DFT results

the study of a molecule's splitting in DFT (r²SCAN, on a path from the gas that only a learned potential relaxed) gives the Bi6NiY5La2SrS2 (10-116) surface (R3m) (remark: on the Ni side of (1 0 −1 16)) an E_a(H2(g) dissociative adsorption, r2SCAN) of 0 eV.

r2SCAN gives the (0001) surface of Ni7Cu5 (P63) (remark: on the NiCu2 side of (0001), with the saddle 0.38 eV below the gas) an E_a(H2(g) dissociative adsorption, r2SCAN) of 0 eV.

r2SCAN gives the CeSi (010) surface (Cmcm) (remark: on (010), next to Ce and Si) an E_a(H2(g) dissociative adsorption, r2SCAN) of 0.1 eV, an E_a(H2* dissociation, r2SCAN) of 0.28 eV and a TS energy for H2 bond scission calculated with the r2SCAN meta-GGA of 0.10 eV.

r2SCAN predicts that the Sn2CuAs3 (010) surface (Cc) (remark: on (010), next to As and Sn) has an E_a(H2(g) dissociative adsorption, r2SCAN) of 0.5 eV, a final-state energy for H2 dissociation onto adjacent sites (r2SCAN) of -0.58 eV and a TS energy for H2 bond scission calculated with the r2SCAN meta-GGA of 0.50 eV.

r2SCAN predicts that the Hg4Zr4C3 (0001) surface (P-3m1) (remark: on (0001), next to Hg) has an E_a(H2(g) dissociative adsorption, r2SCAN) of 1.55 eV, a TS energy for H2 bond scission calculated with the r2SCAN meta-GGA of 1.55 eV and a final-state energy for H2 dissociation onto adjacent sites (r2SCAN) of 1.13 eV.

r2SCAN gives the Ti7CoN8 (100) surface (Fm-3m) (remark: on the TiN side of (100), next to N and Ti) an E_a(H2(g) dissociative adsorption, r2SCAN) of 0.76 eV, an E_a(H2* dissociation, r2SCAN) of 0.83 eV, a TS energy for H2 bond scission calculated with the r2SCAN meta-GGA of 0.76 eV and a final-state energy for H2 dissociation onto adjacent sites (r2SCAN) of 0.63 eV.

r2SCAN gives the layered perovskite RuSr2O4 (001) surface (I4/mmm) (remark: on (001), next to O and Sr) an E_a(H2(g) dissociative adsorption, r2SCAN) of 0.1 eV, an E_a(H2* dissociation, r2SCAN) of 0.27 eV, a TS energy for H2 bond scission calculated with the r2SCAN meta-GGA of 0.10 eV and a final-state energy for H2 dissociation onto adjacent sites (r2SCAN) of 0.08 eV.

r2SCAN predicts that the Sn4CoV (110) surface (P4/nbm) (remark: on the second side of (110), nearest to V) has an E_a(H2(g) dissociative adsorption, r2SCAN) of 0.04 eV.

r2SCAN predicts that the Au3K2Si4O8 (0001) surface (P6/mmm) (remark: on the K side of (0001), next to Au and K) has an E_a(H2(g) dissociative adsorption, r2SCAN) of 1.39 eV and a TS energy for H2 bond scission calculated with the r2SCAN meta-GGA of 1.39 eV.

r2SCAN gives the W10Ba13O39 (0001) surface (R-3m) (remark: on (0001), next to Ba and O) an E_a(H2(g) dissociative adsorption, r2SCAN) of 2.4 eV and a TS energy for H2 bond scission calculated with the r2SCAN meta-GGA of 2.40 eV.

r2SCAN gives the Ga10ZnPdTi4 (221) surface (P4/mmm) (remark: on (221), with the saddle 0.01 eV below the gas) an E_a(H2(g) dissociative adsorption, r2SCAN) of 0 eV.

r2SCAN predicts that the TiZrHfSi4SbSe (001) surface (Amm2) (remark: on the second side of (001), next to Se and Zr) has an E_a(H2(g) dissociative adsorption, r2SCAN) of 2.06 eV, a TS energy for H2 bond scission calculated with the r2SCAN meta-GGA of 2.06 eV and a final-state energy for H2 dissociation onto adjacent sites (r2SCAN) of 1.78 eV.